Computed values

[DFT-r2SCAN] Sc2Zr10Ga4C7Br (P63/mmc): ρ_calc = 6.12 g/cm^3, E_compound − E_competing phases = 27 meV per atom, atomisation energy per atom = 6.39 eV per atom, DOS at the Fermi level = 0.28 per eV per atom